* MoF6 adsorbed on Mo(110) precovered with 3.6 C2H5 per nm², 1.12 nm² cell: rev-vdW-DF2 (remark: the layer rearranges into a higher form than its reference, and a lower one may exist) net adsorbate charge (Bader partitioning of the electron density) -2.15 e, work function change upon adsorption, ΔΦ 1.24 eV, maximum harmonic vibrational wavenumber of the adsorbate 576 cm⁻¹
* c-[C(CH2CH3)(Si)CHCHCHCH] adsorbed on NiSi2(111) with Si termination: rev-vdW-DF2 net adsorbate charge (Bader partitioning of the electron density) -0.94 e, adsorption-induced work function change at a coverage of one adsorbate per 1.15 nm² -0.50 eV, maximum harmonic vibrational wavenumber of the adsorbate 3090 cm⁻¹
* HI adsorbed on Al/Ni-terminated NiAl(110) precovered with 10.7 O per nm², 0.94 nm² cell: rev-vdW-DF2 (remark: the surface itself rearranges; an adsorbed state may be short-lived) net adsorbate charge (Bader partitioning of the electron density) 0.14 e, work function change upon adsorption, ΔΦ -0.41 eV, maximum harmonic vibrational wavenumber of the adsorbate 2128 cm⁻¹
* hexane adsorbed on α-cristobalite SiO2(101) with 4.9 single silanols per nm², adsorbed without dissociation, 0.61/nm²: r2SCAN+rVV10 Bader net charge on the adsorbed molecule or its fragments 0.01 e, vacuum energy level shift on adsorption -0.09 eV
* SiCl2 on Ru(0001) with one hcp-hollow O per four surface Ru atoms in a (2×2) arrangement, adsorbed without dissociation, 0.99/nm²: r2SCAN+rVV10 (remark: a bond of the surface opens) Bader net charge on the adsorbed molecule or its fragments 0.89 e, adsorption-induced work function change 0.18 eV
* CH3C(C)OH(ads) on Cu(111): rev-vdW-DF2 net adsorbate charge (Bader partitioning of the electron density) -0.38 e, adsorption-induced work function change at a coverage of one adsorbate per 0.9 nm² -0.41 eV, maximum harmonic vibrational wavenumber of the adsorbate 3448 cm⁻¹
* Al(N(CH3)2)Cp adsorbed on Al/Ir-terminated IrAl(110): rev-vdW-DF2 net adsorbate charge (Bader partitioning of the electron density) 0.34 e, adsorption-induced work function change at a coverage of one adsorbate per 1.02 nm² -1.01 eV, maximum harmonic vibrational wavenumber of the adsorbate 3069 cm⁻¹
* SiBr2I adsorbed on Si-terminated tetragonal WSi2(112): rev-vdW-DF2 net adsorbate charge (Bader partitioning of the electron density) -0.28 e, adsorption-induced work function change at a coverage of one adsorbate per 1.24 nm² 0.31 eV, maximum harmonic vibrational wavenumber of the adsorbate 426 cm⁻¹
* atomic O adsorbed on bare Ge(111), with adatoms and rest atoms (2×2), coverage of 0.60 × 10¹⁴ cm⁻²: r2SCAN+rVV10 Bader net charge on the adsorbed molecule or its fragments -1.23 e, vacuum energy level shift on adsorption 0.05 eV, modulus of the adsorbate's Hirshfeld-projected spin magnetic moment 0.00 μ_B
* HF adsorbed on amorphous HfO2 with 6.7 OH per nm², coverage 0.84 per nm², intact: r2SCAN+rVV10 (remark: partly dissociated, with a bond stretched by over 18%; one small patch, and a learned potential made the glass; at best metastable, as a reacted form is lower in r2SCAN+rVV10) Bader net charge on the adsorbed molecule or its fragments -0.08 e, vacuum energy level shift on adsorption 0.35 eV
* In(acac)3 adsorbed on hydroxylated α-Al2O3(0001), with 15.3 bridging OH per nm², adsorbed without dissociation, 0.73/nm²: r2SCAN+rVV10 Bader net charge on the adsorbed molecule or its fragments -0.07 e, vacuum energy level shift on adsorption -0.17 eV
* SiH4 on Si(100)-(2×1) where every dimer carries one OH on one atom and one H on the other, the OH always on the same side of the row, adsorbed without dissociation, 0.85/nm²: r2SCAN+rVV10 Bader net charge on the adsorbed molecule or its fragments 0.01 e, vacuum energy level shift on adsorption 0.05 eV
* Co(CH3CH(CH3)NC(CH3)NC(CH3)CH3) adsorbed on Co/Si-terminated CoSi(100): rev-vdW-DF2 net adsorbate charge (Bader partitioning of the electron density) -0.87 e, adsorption-induced work function change at a coverage of one adsorbate per 1.56 nm² -1.00 eV, maximum harmonic vibrational wavenumber of the adsorbate 3058 cm⁻¹
* benzotriazole adsorbed on bare Co(0001), adsorbed without dissociation, 1.19/nm²: r2SCAN+rVV10 Bader net charge on the adsorbed molecule or its fragments -0.85 e, adsorption-induced work function change -1.42 eV, modulus of the adsorbate's Hirshfeld-projected spin magnetic moment 0.39 μ_B
* O3 adsorbed on TiN(111), with a full layer of O in the places of the next N, coverage 1.08 per nm², intact: r2SCAN+rVV10 (remark: an idealized termination; at best metastable, as a reacted form is lower in r2SCAN+rVV10; a bond of the surface opens) Bader net charge on the adsorbed molecule or its fragments -0.99 e, adsorption-induced work function change 0.32 eV
* atomic hydrogen adsorbed on rhodium (111) with chlorine preadsorbed at 4.0 atoms/nm², surface cell area 1.01 nm²: rev-vdW-DF2 net adsorbate charge (Bader partitioning of the electron density) -0.14 e, work function change upon adsorption, ΔΦ 0.01 eV, maximum harmonic vibrational wavenumber of the adsorbate 1123 cm⁻¹